formula & space group & functional & electron band mass [m_e] \\
\hline
In$_{2}$Sr$_{2}$O$_{5}$ & C2/m, #12 & r2SCAN meta-GGA & 0.29 \\
K₂ZnGeCl₆ & R3 & r2SCAN+SOC & 0.85 \\